{"formula": "product complex of the gas-phase ligand exchange Ni(CH2CHCH2)Cp + Al(N(CH3)2)3 → Ni(N(CH3)2)Cp + Al(CH2CHCH2)(N(CH3)2)2", "case": "2S+1 = 1", "xc": "ωB97X-D3(BJ)", "Ni-C internuclear distance for the bond broken in going from reactants to products [angstrom]": 3.74, "Ni-C MBO (bond broken on reaction)": 0.00, "Al-N internuclear distance for the bond broken in going from reactants to products [angstrom]": 1.92, "Al-N MBO (bond broken on reaction)": 0.70, "d(Ni–N) for the bond formed by the reaction [angstrom]": 1.95, "Mayer bond order (MBO) of the Ni–N bond created during the reaction": 0.56}
{"formula": "product complex of the gas-phase protolysis Ni(EtCp)2 + HI → Ni(EtCp)I + EtCpH", "case": "triplet; EtCpH: 1-ethylcyclopentadiene", "xc": "ωB97X-D3(BJ)", "Ni-C internuclear distance for the bond broken in going from reactants to products [angstrom]": 2.45, "Ni-C MBO (bond broken on reaction)": 0.45, "H-I internuclear distance for the bond broken in going from reactants to products [angstrom]": 5.26, "H-I MBO (bond broken on reaction)": 0.00, "d(Ni–I) for the bond formed by the reaction [angstrom]": 2.51, "Mayer bond order (MBO) of the Ni–I bond created during the reaction": 0.92}